Computed values

Calculations on HfCl4 adsorbed on a full inhibitor layer of pivalic acid (bound by tBuCOOH + OH* → C5H9O2* + H2O; 3.3 per nm²), less one molecule per cell, on amorphous HfO2 with 6.7 OH per 100 Å² of surface (1.19 nm² cell, gas at 10 Pa) with transition-state theory on ωB97M-V//r2SCAN+rVV10 (remark: not checked against measurements; one patch of a glass that a learned potential made; with estimated vibrations) yield a log10 θ_mol,eq (fractional, non-reactive) at 250 °C of 0.0. Calculations on the reaction C6H6N* + H2 → aniline + H* at a full inhibitor layer of aniline (bound by aniline → C6H6N* + ½ H2; 2.7 per nm²) on bare W(110) (1.48 nm² cell, gas at 10 Pa) with transition-state theory on rev-vdW-DF2//r2SCAN+rVV10 (remark: r2SCAN+rVV10 missed its lab check on layers' densities and losses) yield an activation energy for reaction out of the adsorbed state from the Arrhenius equation at 250 °C of 0.78 eV, a log10 of the first-order rate constant for reaction of the adsorbed species, in s⁻¹, at 250 °C of 3.3, a log k_b (base 10, backward reaction, s⁻¹) at 250 °C of 5.1, a −k_B d ln k_des/d(1/T) of the gaseous product at 250 °C of 2.17 eV, a log10(k_des/s⁻¹) of the gaseous product at 250 °C of -1.5 and a base-10 logarithm of the reactive sticking coefficient, 250 °C of -16.0.